The (010) facet of InGaAl2P4 [Cm, monoclinic] (9.9 Å thick) was studied in DFT (PBE), where its ionization potential equals 5.50 eV.
anatase hafnia was studied in DFT (PBE), where its formation energy equals -3.47 eV per atom. As measured, HfO2 (phase not stated) has a formation enthalpy of -271.5 kcal/mol (298 K).
The (110) facet of indium(III) arsenide (InAs) (13.1 Å thick) was studied in RPBE, where its computed band gap equals 0.55 eV. As measured, bulk InAs (cubic, F-43m) has a band gap of 0.36 eV (300 K).
The (11-20) facet of MgCdSSe [P3m1, trigonal] (12.5 Å thick) was studied in PBE+D3(BJ), where its ionization potential equals 6.19 eV.
Within PET-OMat-S (machine-learned potential), the (110) facet of copper (Cu) (14.2 Å thick) is found to have a surface energy of 1.70 J/m². When Cu (Fm-3m) is measured, the mean surface energy is 1.67 J/m² (near melting point).
Within DFT (PBEsol), tantalum at the zirconium position (Ta_Zr) (next to 3 C and 3 N) in Zr3CN2 [P-3m1, trigonal] (on 1 of 12 sublattice sites) is found to have a lattice constant a of 3.241 Å, a lattice constant c of 7.912 Å, a mean distance from the doped site to its 6 nearest neighbours of 2.249 Å and a change in volume per atom of -1.236 %.
Within HSE06 hybrid DFT, Li4Zn4As3P [P-43m, cubic] (remark: doubtful: it includes the strain energy of another functional's geometry) is found to have an energy of mixing from LiZnP and LiZnAs in the F-43m structure of 3.267 meV/atom.
Gallium at the lead position (Ga_Pb) (site 2 of 2) in Pb2Ge5Si5 [P3m1, trigonal] (on 1 of 6 sublattice sites) was studied in DFT (PBEsol), where its density of states within about 0.4 eV of the Fermi level equals 0.102 states/eV per atom.
Tin at the aluminum position (Sn_Al) in T2-MgAl2C2 [P-3m1, trigonal] (on 1 of 12 sublattice sites) was studied in r2SCAN meta-GGA (remark: doubtful), where its net spin moment of the cell equals 0.125 μB and its largest spin moment on one atom equals 0.024 μB.
Within DFT (PBE), Cu2In2SSe3 [C2, monoclinic] is found to have a lattice constant a of 13.02 Å, a lattice constant b of 5.794 Å, a lattice constant c of 5.798 Å, a density of 5.305 g/cm³, a mean distance to the nearest neighbour of 2.422 Å and a β of the conventional cell of 116.4 °.
Within PET-OMAD-S (machine-learned potential), L12 PdPt3 is found to have a volume of 14.8 Å³ per atom.
orthorhombic copper diselenide was studied in DFT (PBEsol), where its density of states within about 0.4 eV of the Fermi level equals 0.470 states/eV per atom.
FeNiB [Fmmm] was studied in DFT (PBEsol), where its lattice constant a equals 4.148 Å, its lattice constant b equals 6.969 Å, its lattice constant c equals 7.123 Å, its density equals 8.088 g/cm³, its mean distance to the nearest neighbour equals 2.108 Å and its shortest distance between two atoms equals 2.074 Å.
Within RPBE, a neutral gold vacancy (V_Au) in YAuO2 [P63/mmc, hexagonal] (-1.5% biaxial (0001) strain, 32-atom supercell, elemental reference states) (remark: doubtful: it includes the strain energy of another functional's geometry) is found to have a formation energy of 0.91 eV.
Within DFT (PBE), cobalt at the aluminum position (Co_Al) (site 4 of 4) in InAl2N3 [Cm, monoclinic] (on 1 of 12 sublattice sites) is found to have a net spin moment of the cell of 4 μB and a largest spin moment on one atom of 2.669 μB.
Within DFT (PBEsol), Nb6CdIn [Pm-3, cubic] is found to have a volume of 18.0 Å³ per atom.